Computed values

Task: estimate the r2SCAN+U result for Sr3Cr10O16 (Cmm2) (remark: the magnetic order is undecided).
Answer: net magnetization 0.0 μB/atom

Task: estimate the r2SCAN+U result for tetragonal Ca3Mn2Ge3O12 garnet.
Answer: net magnetization 0.0 μB/atom

Task: estimate the r2SCAN+U result for LiMnTaO4 (Imma).
Answer: net magnetization 0.0 μB/atom

Q: What does DFT (r2SCAN) give for KNaSO4 (I-4)?
A: The net magnetization is 0.0 μB/atom.

Q: What does HSEsol give for RbLuHfO4 (Pmc21)?
A: The net magnetization is 0.0 μB/atom.

Q: What does DFT (r2SCAN) give for rubidium tetrabromoaurate (RbAuBr4) (P21/c)?
A: The net magnetization is 0.0 μB/atom.

Task: estimate the DFT-PBE result for trigonal cesium antimony chloride (P321).
Answer: net magnetization 0.0 μB/atom

Q: What does DFT (r2SCAN) give for niobium phosphide (NbP) (I41md)?
A: The net magnetization is 0.0 μB/atom.